DFT results

2×1-reconstructed Si(100) with both atoms of each dimer terminated by one H apiece, reaction Si-H* + MoO2Cl2 → Si-(MoO2Cl2·H)*, lateral cell area: 1.18 nm²
functional: optB88-vdW//r2SCAN+rVV10
remark: r2SCAN+rVV10 missed its lab check on barriers
E_TS − E(separated reactants): 0.16 eV

MgF2 (110), reaction Mg* + 2 F* + 2 pyridine(g) → Mg vacancy + MgF2(py)2(g) (py = pyridine) at a top Mg atom (originally bonded to 5 F), lateral cell area of 1.58 nm²
functional: ωB97M-V//r2SCAN+rVV10
remark: not checked against measurements
net reaction energy per atom removed: 3.41 eV

monoclinic Hf0.5Zr0.5O2 (P21/c) with uncompensated O vacancies on 3.12% of O sites, lattice-matched to the polar phase's (111) plane under 0% biaxial strain, own minimum-energy orientation, cation disorder from a single Hf16Zr16O62 SQS
functional: DFT (LDA)
remark: not checked against measurements; the monoclinic phase is strongly distorted
calculated E_gap (counting any defect levels): 0.92 eV

amorphous In-Ga-Zn-O (In:Ga:Zn = 2:1:1), O atom (bonded to 1 In, 1 Ga and 1 Zn; 3.68 Å from the defect) at an O vacancy holding two H (charge +2; as one H on metal and a hydroxyl; the missing O was bonded to 1 In, 1 Ga and 2 Zn; nearest metals In at 1.8 Å, Zn at 2.0 Å, Zn at 2.2 Å, Ga at 2.4 Å and Zn at 3.6 Å)
functional: DFT (r2SCAN)
remark: such values missed their lab check; a learned potential made the glass
C_Q(¹⁷O): -4.12 MHz
η (EFG): 0.77

the reaction AlF* + H* → Al* + HF* on Al-terminated RuAl(100)
functional: RPBE//rev-vdW-DF2
remark: a lower path, on which other bonds change too, may exist; a lower minimum lies just before the saddle
transition-state energy relative to the separately adsorbed reactants: 2.20 eV

amorphous InGaZnO4 with 6.9 OH per nm², etch step *Zn + *OH + HBr(g) → *Zn-Br + H2O(g) (HBr turning OH into H2O, with its Br going to Zn), 1.16 nm² cell
functional: HSE06-D3(BJ)//r2SCAN+rVV10
remark: not checked against measurements; no saddle was found; one patch of a glass that a learned potential made; the surface is metastable, as it has a lower form
maximum energy climb along the path through desorption, from any state to a later one: 0.15 eV

two-atom system of uncharged Co and Sb in free space, lowest-energy electronic solution found, vs. two non-interacting atoms
functional: scalar-relativistic r2SCAN
remark: not checked against measurements; r2SCAN's free Co atom has a configuration that isn't the lowest in CCSD(T)
V(r = 1.6 Å): 9.057 eV
V(r = 1.8 Å): 1.965 eV
V(r = 2 Å): -0.886 eV
V(r = 2.2 Å): -1.910 eV

L12 Rh3V
functional: RPBE
remark: not checked against measurements
electron-phonon coupling strength λ: 0.301
transport e-ph coupling strength λ_tr: 0.307
ω_log: 19.6 meV